Calculated properties

We ran r2SCAN on the C interstitial at the Σ3 [11̄0](111) symmetrical tilt boundary of bcc Mo (1 C/(0.17 nm² GB), tension ⊥ GB, T = 0 K, fixed lateral cell, 30-site bicrystal, min. width 4.5 Å, GB–GB distance 14 Å, ε vs. clean bicrystal length, tension > 0) (remark: not fully relaxed; a rearranged structure's, as it has already given way in part) and found that its tensile stress at 26.25% strain is 26.5 GPa and its tensile stress at 27% strain is 25.2 GPa.